Task: estimate the HSE06 on r2SCAN geometries result for an O atom (bonded to 2 In and 2 Zn; 3.58 Å from the defect) at an O vacancy holding two H (charge +2; as one H on metal and a hydroxyl; the missing O was bonded to 1 In, 1 Ga and 1 Zn; nearest metals Ga at 1.6 Å, Zn at 2.0 Å, Zn at 3.0 Å, In at 3.0 Å and In at 3.6 Å) in amorphous InGaZnO4 of low density (5.24 g/cm³) (remark: such values missed their lab check; a learned potential made the glass; the sign means little, as η is near 1).
Answer: quadrupole coupling C_Q of ¹⁷O 2.98 MHz